Calculated properties

At the r2SCAN for the defects, against the other code's G0W0 band edges level, B1 MgO shows a p-type doping limit above G0W0's valence-band top of 1.10 eV and a n-type doping limit below G0W0's conduction-band bottom of 1.15 eV.